Calculated properties

When an ultrathin sheet of BiSb5SeTe8 (space group Cm, #8) (1 ML) is calculated with LDA (remark: doubtful), the E_vac − E_CBM is 4.54 eV.
When rubidium-site strontium in OsAcRb2O6 (space group Fm-3m, #225) (1/8 substitution) is calculated with HSE06 (remark: doubtful: it includes the strain energy of another functional's geometry), the substitutional energy is -2.25 eV.
We ran r2SCAN on Mg substituting for In (site 3 of 3) in AgIn5 (space group P4/mmm) (1 in 20) and found that its density of states N(E) averaged over approximately EF ± 0.4 eV is 0.410 states/eV per atom.
We ran HSE06 on V2SrO6 (space group C2/c, #15) (remark: doubtful: it includes the strain energy of another functional's geometry) and found that its ΔEf is -2.72 eV/atom.
We ran HSE06 on CuNiZrSi2 (space group I-4m2, #119) (remark: doubtful: it includes the strain energy of another functional's geometry) and found that its ΔEf is -0.72 eV/atom.
We ran LDA on the Cu2MnMgS4 (100) surface (space group I-42m, #121) (8.0 Å slab) (remark: doubtful: it includes the strain energy of another functional's geometry) and found that its γ_surf is 0.94 J/m2.
We ran LDA on the IrRu3 (0001) surface (space group P6_3/mmc, #194) (8.6 Å slab) and found that its density of states N(E) averaged over approximately EF ± 0.2 eV is 1.150 states/eV per atom.
When germanium-site gallium (next to 3 Ge, 5 Mo and 2 Si) in Mo3Ge4Si2 (space group C2/m, #12) (1/12 substitution) is calculated with r2SCAN+SOC (remark: doubtful: it includes the strain energy of another functional's geometry), the substitutional energy is -0.16 eV.
We ran r2SCAN+D3(BJ) on Ga5InTe4S2 (space group Cm, #8) and found that its CBM effective mass is 0.39 m₀.
When the AgCs2Cl (001) surface (space group Cmcm, #63) (19.5 Å slab) is calculated with BEEF-vdW, the work function φ is 2.24 eV.
When In3P2As (space group I-4m2, #119) is calculated with r2SCAN, the mean atomic volume is 26.6 A^3/atom.
We ran r2SCAN on Zr6C2N3O (space group C2/m) and found that its density of states N(E) averaged over approximately EF ± 0.4 eV is 0.261 states/eV per atom, its modulus of rigidity (Hill average) is 155.9 GPa, its polycrystalline Young's modulus (Hill) is 383.6 GPa, its enthalpy of mixing ΔH_mix from the C2/m end members Zr6C5O and Zr6N5O is -39.34 meV per atom, its VRH Poisson's ratio is 0.231 and its speed of sound (longitudinal, polycrystalline) is 7.971 km s⁻¹.
We ran PET-OMat-S (machine-learned potential) on GaIn3Co8Fe4 (space group Pm-3m, #221) and found that its compression modulus is 164 GPa.
We ran PBEsol on a (10-10) thin film of Mn3Zr3Ge2Si (thickness t ≈ 11 Å (ordered-cell indices), Pb substitution at the outermost Ge sites) and found that its density of states N(E) averaged over approximately EF ± 0.2 eV is 0.885 states/eV per atom, its DOS spin polarization near EF is -29.39 % and its largest single-site spin moment (m_max) is 2.394 μ_B.
We ran PBEsol+DMFT on Al5Mn2V (space group I4/mmm, #139) and found that its theoretical energy band gap is 0.00 eV.
When the Bi2MgO6 (001) surface (space group P4_2/mnm, #136) (19.6 Å slab) is calculated with MVS, the E_vac − E_CBM is 6.04 eV.
We ran optB88-vdW on palladium-site platinum in PdNbSi (space group Pnma, #62) (1/8 substitution) (remark: doubtful: it includes the strain energy of another functional's geometry) and found that its substitutional energy is -0.40 eV.
When CuAg2SbSe4 (space group I-42m, #121) is calculated with r2SCAN, the density of states N(E) averaged over approximately EF ± 0.4 eV is 0.285 states/eV per atom.
We ran r2SCAN on the SnPb4SeTe4 (110) surface (space group I4mm, #107) (6.4 Å slab) and found that its theoretical Eg (direct) is 1.094 eV.
We ran r2SCAN on ordered Ta7W0.5Mo0.5 (space group P4/mmm, #123) and found that its density of states N(E) averaged over approximately EF ± 0.4 eV is 1.156 states/eV per atom.
When tin-site gallium in SnZr2 (space group P4/nmm, #129) (1/8 substitution) is calculated with HSE12, the density of states N(E) averaged over approximately EF ± 0.4 eV is 0.600 states/eV per atom.
When the AlCu2Ta (110) surface (space group P4/mmm, #123) (8.1 Å slab) is calculated with TM, the work function φ is 4.42 eV.
When a neutral gallium vacancy defect (next to 1 In and 3 Se) in Ga2InTeSe2 (space group P3m1, #156) (simulation box of 48 atoms) is calculated with optB88-vdW (remark: doubtful: the moment doesn't fit the electron count, so bands are partly filled on this k-mesh), the net μ_spin per cell is 0.799 μ_B and the largest single-site spin moment (m_max) is 0.055 μ_B.
We ran PBEsol on Ge substituting for P (site 3 of 6) in In5Al2NP6 (space group P1) (1 in 12) and found that its substitutional energy is 1.89 eV.
We ran r2SCAN on CdZn2CuTi2MgSi2 (space group Amm2, #38) and found that its average distance between Ti and its 15 nearest neighbours is 3.006 Å.
When Co2FeCr (space group I-4m2, #119) is calculated with PBEsol (remark: doubtful), the compression modulus is 206 GPa.
We ran r2SCAN+SOC on the AlYMg (10-10) surface (space group P6_3/mmc, #194) (17.4 Å slab) (remark: doubtful: it includes the strain energy of another functional's geometry) and found that its γ_surf is 1.49 J/m2.
We ran r2SCAN+rVV10 on PtLaAs (space group P-6m2, #187) and found that its density of states N(E) averaged over approximately EF ± 0.2 eV is 0.332 states/eV per atom and its mean Fermi velocity ⟨vF⟩ is 3.489 10⁵ m/s.
We ran MS1 on a neutral O vacancy (site 1 of 2) in H3CuZnO3Cl (space group P21/m) (36-atom cell, from the pure elements) (remark: doubtful: it includes the strain energy of another functional's geometry) and found that its E_form is 3.15 eV.
We ran r2SCAN on a (100) thin film of Zr2Ge (approx. thickness 8 Å, Sb instead of the outermost Ge) and found that its density of states N(E) averaged over approximately EF ± 0.2 eV is 1.020 states/eV per atom.
We ran HSE06 on Y substituting for Sr in Sr2Pd4In3Ga (space group P-4m2) (1 in 8) (remark: doubtful: it includes the strain energy of another functional's geometry) and found that its substitutional energy is 0.00 eV.
When Co4As3PS4 (space group Cm, #8) is calculated with GW (G₀W₀@r2SCAN) (remark: doubtful), the theoretical energy band gap is 0.93 eV.